DFT results

## tetragonal sodium cadmium tin oxide Na2CdSnO4 [I-4, #82]
DFT (r2SCAN) results
lowest zone-centre optic mode frequency (negative when imaginary): 117.8 cm-1
average electronic part of the relative permittivity: 3.314
directionally averaged long-wavelength refractive index: 1.820
signed birefringence (nε − nω): 0.067